DFT results

- NbTaTi (P3m1), Sc_Ti, 1 out of 9: GAM N(E) within ~0.4 eV of E_F 1.573 states/eV per atom